Simulation summary

Q: What does DFT-r2SCAN give for a neutral native Sr interstitial (Sr_i) in Sr2AuZn3 in Fmmm (36 atoms per supercell)?
A: The density of electronic states g(E) within roughly 0.4 eV on either side of the Fermi level is 0.593 states/eV per atom.

Q: What does DFT (LDA) give for Co substituting for Hg in Cu2HgSnTe4 in I-42m (1 in 4) (remark: doubtful: it includes the strain energy of another functional's geometry)?
A: The substitution energy E_sub is 1.61 eV.